First-principles data

Within DFT (PBEsol), tetragonal SrTiPb$_{2}$O$_{6}$ (P4mm) is found to have a calculated smallest direct gap of 1.472 eV.